Crystal & Symmetry & Case & Functional & Average nearest-neighbor distance [Å] & z$_{max}$ − z$_{min}$ of the slab's atomic positions [Å] & Smallest interatomic separation [Å] \\
\hline
alpha-CuAlBr$_4$ & #112 & (101)-oriented surface, 10.0 Å thick layer & HSE06 hybrid DFT & 2.327 & 8.915 & 2.252 \\
thortveitite-type Sc2Ge2O7 & C2/m & (110) surface, 5.1 Å film & HSE06 hybrid DFT & 1.797 & 4.182 & 1.739 \\
TiNbMo$_4$Ru$_2$ & #166 & (11$\bar{2}$0)-oriented surface, 4.4 Å thick layer & r2SCAN meta-GGA & 2.518 & 2.344 & 2.467 \\
AgCu & #123 & (110)-oriented surface, 8.2 Å thick layer & r2SCAN meta-GGA & 2.587 & 6.142 & 2.386 \\
MgRh$_2$Zn$_2$ & #127 & (100)-oriented surface, 13.8 Å thick layer & r2SCAN meta-GGA & 2.556 & 12.90 & 2.488 \\
FeCo$_6$Pd & #156 & (11$\bar{2}$0)-oriented surface, 5.0 Å thick layer & DFT (PBEsol) & 2.380 & 4.282 & 2.333 \\
Nb$_2$WSi$_2$ & #127 & (101)-oriented surface, 9.3 Å thick layer & r2SCAN meta-GGA & 2.484 & 8.668 & 2.360 \\
Co$_3$Pt$_4$Ni$_2$ & #12 & (100)-oriented surface, 7.8 Å thick layer & r2SCAN meta-GGA & 2.498 & 6.360 & 2.405 \\